formula  system  theory  remark  result
a-SiO2, surface OH number density = 4.1 per nm²  etch step (*O)2Si(OH)2 + HF(g) + NH3(g) → (*O)SiF(OH)2 + *OH + NH3(g) (HF breaking the Si-O back bond, with NH3 as the proton's relay), 1.45 nm² cell, Si site starting with 1.60, 1.63, 1.64 and 1.64 Å bonds to O  ωB97M-V//r2SCAN+rVV10  r2SCAN+rVV10 missed its lab check on barriers; a higher saddle may lie on the way; one patch of a glass that a learned potential made; one site of one small amorphous model; the saddle covers only a later part of the step; the surface is metastable, as it has a lower form  activation energy from the adsorbed state 0.57 eV; saddle-point energy relative to the separated reactants -1.05 eV
clean Si(111)-(2×2) adatom–rest-atom surface  etch step COF2(g) → COF (on 1 Si) + F (on 1 Si) (COF2 breaking its C-F bond), 1.54 nm² supercell  r2SCAN+rVV10  not checked against measurements; a barrierless path may exist; a higher saddle may lie on the way; other bonds change too; the path starts from an adduct; the saddle covers only a later part of the step  E_a from the initial state of the path 1.07 eV; saddle-point energy relative to the separated reactants -0.57 eV
otherwise H-terminated Ge(110)  reaction GeH3SiH3(g) → GeH3* + SiH3* (dissociative adsorption) at two bonded surface atoms (bare Ge and bare Ge), 1.36 nm² supercell  HSE06-D3(BJ)//r2SCAN+rVV10  r2SCAN+rVV10 missed its lab check on barriers; a lower path may exist  activation energy from the adsorbed state 0.58 eV; ΔE_TS with reactants at infinite separation as reference -0.03 eV; overall kinetic barrier (largest cumulative energy climb between any state and a later one) 0.58 eV
β-Si3N4(0001) (NH2: 6.0/nm², NH: 6.0/nm²)  reaction N-Ti(NH2)2(NMe2)* + NH3 → N-Ti(NH2)3* + HNMe2 (co-reactant's ligand exchange; following N-H* + Ti(NMe2)4 → N-Ti(NMe2)3* + HNMe2 and then N-Ti(NMe2)3* + NH3 → N-Ti(NH2)(NMe2)2* + HNMe2 and then N-Ti(NH2)(NMe2)2* + NH3 → N-Ti(NH2)2(NMe2)* + HNMe2; the grafted Ti is bonded to one NH of the surface), cell area 1.50 nm²  r2SCAN+rVV10  this method missed its lab check on barriers  activation energy from the adsorbed state 0.98 eV; saddle-point energy relative to the reactant asymptote 0.45 eV; backward activation energy from the adsorbed product complex 0.36 eV; effective barrier with desorption included (largest climb from any state to a later one along the reaction path) 0.98 eV
otherwise clean InN(10-10)  reaction H2O(g) + CH3* → OH* + CH4(g) (exchange with a surface group; the molecule's H atom bonds to the surface group's C atom, and the rest of the molecule stays on the surface) at a surface In atom, a neighbouring N bears H, 1.61 nm² cell  r2SCAN+rVV10  not checked against measurements  activation energy from the adsorbed state 0.83 eV; ΔE_TS with reactants at infinite separation as reference -0.09 eV; backward barrier from the adsorbed products 0.96 eV
fluorinated α-Al2O3(0001), with 10.2 F per nm²  ligand transfer F* + AlCl(CH3)2 → CH3* + AlFCl(CH3), which hands CH3 to a top Al atom (originally bonded to 2 O and 2 F; already with 2 CH3 in place of as many F), 1.37 nm² cell  r2SCAN+rVV10  this method missed its lab check on barriers; a lower path may exist; the barrier may be largely the molecule's release from another site; the starting surface has a lower form  activation energy from the adsorbed state 2.71 eV; saddle-point energy relative to the separated reactants 1.13 eV; backward barrier from the adsorbed product state 0.41 eV
LiF(100)  ligand transfer F* + Hhfac → hfac* + HF, which hands hfac to a top Li atom (originally bonded to 5 F), 1.18 nm² cell  r2SCAN+rVV10  this method missed its lab check on barriers; a lower path may exist; no saddle was found; the barrier may be largely the molecule's release from another site; the product has a lower form  activation energy from the adsorbed state 1.93 eV
amorphous SiOC (9 at.% C, no H, modeled as Si42C10O64)  reaction Si-O + CH3OH → Si-OCH3 + H-O of one molecule with one Si-O bond, via the lowest-energy TS located among the bonds studied  PBE0-D3(BJ) on r2SCAN+rVV10 geometries  barely checked against measurements; the glass is a bond-switching model; probably about 0.2 eV too low, to judge by coupled cluster on molecules; includes the molecule's move from another atom, where it may react more easily  activation barrier ΔE‡ referenced to the molecule's most stable precursor state at the bond 0.59 eV
bare TiN(100)  reaction CCTBA → CO* + C11H10Co2O5* (dissociative adsorption), 1.16 nm² cell  RPBE//r2SCAN+rVV10  r2SCAN+rVV10 missed its lab check on barriers; its electronic state is in doubt  activation energy from the adsorbed state 0.64 eV; ΔE_TS with reactants at infinite separation as reference 1.19 eV; E_a,rev 0.77 eV; overall kinetic barrier (largest cumulative energy climb between any state and a later one) 1.19 eV
F-terminated bixbyite In2O3(111) (3.4 F nm⁻²)  ligand transfer F* + Sn(acac)2 → acac* + SnF(acac), which hands acac to a top In atom (originally bonded to 3 O and 3 F), 1.78 nm² supercell  RPBE//r2SCAN+rVV10  r2SCAN+rVV10 missed its lab check on barriers; a higher saddle may lie on the way; a lower path may exist; the barrier may be largely the molecule's release from another site; the reagent may bind far more strongly at the surface's O  activation energy from the adsorbed state 1.28 eV
Si0.5Ge0.5(100) with coadsorbed OH (on every dimer Si) and H (on every dimer Ge) in an alternating-side pattern along the row  etch step (*GeH)(*Si)2Si(OH) + HF(g) + H2O(g) → (*GeH)(*Si)SiF(OH) + *SiH + H2O(g) (HF breaking the Si-Si back bond, with H2O as the proton's relay), initial d(Si–O) = 1.66 Å, d(Si–Si) = 2.35 and 2.36 Å, d(Si–Ge) = 2.47 Å at the reacting Si, 2.35 Å bond cleaved, 1.22 nm² supercell  HSE06-D3(BJ)//r2SCAN+rVV10  r2SCAN+rVV10 missed its lab check on barriers; one random arrangement of the alloy; other bonds change too  activation energy from the adsorbed state 1.71 eV; saddle-point energy relative to the separated-reactant asymptote 0.49 eV; backward barrier from the surface-bound products 1.52 eV; effective barrier (largest energy rise from an earlier to a later state along the pathway, including desorption) 1.71 eV